Simulation summary

Crystal  Symmetry  Case  Theory  Remark  Highest zone-center phonon [cm-1]
trigonal Hg3S2Se  P3m1  at a pressure of 4 GPa  DFT-PBE  without LO-TO splitting  280
orthorhombic Mg2HfTiO6  Pmm2  -  DFT-PBE  without LO-TO splitting  818
tetragonal Sr2InPO6  P4/mmm  -  MACE-MPA-0 (machine-learned potential)  without LO-TO splitting  1044
lead(II) oxide (PbO)  -  2D slab  DFT-PBEsol  without LO-TO splitting  516
CSi2  Imm2  -  GFN1-xTB (tight binding)  without LO-TO splitting  616
tetragonal SrCaTiSnO6  P4mm  -  SevenNet-l3i5+D3(BJ) (machine-learned potential)  without LO-TO splitting  774
rhombohedral Mg2SSe  R-3m  -  DFT-PBEsol  without LO-TO splitting  345
titanium diselenide (TiSe2)  -  2D slab  MACE-MPA-0 (machine-learned potential)  without LO-TO splitting  276
tetragonal EuAl4  I4/mmm  -  DFT-PBEsol  without LO-TO splitting  402
B2 TiRu  Pm-3m  -  DFT (LDA)  without LO-TO splitting  234
tetragonal HfTaC2  P4/mmm  -  DFT-PBEsol  without LO-TO splitting  639
orthorhombic Ba3HfZr2O9  Cmmm  -  MACE-MPA-0 (machine-learned potential)  without LO-TO splitting  739
fluorite-type CoSi2  Fm-3m  -1.2% biaxial strain in the (001) plane  GFN1-xTB (tight binding)  without LO-TO splitting  347
TiSnS4  I-4  -  DFT-r2SCAN  without LO-TO splitting  418
orthorhombic CdPb3S2Te2  Cmm2  -  SevenNet-0 (machine-learned potential)  without LO-TO splitting  203
monoclinic TiMoAl6  C2/m  -  EAM (force field)  doubtful: it relaxed to a cell whose proportions differ from the given one's by over 8%; without LO-TO splitting  281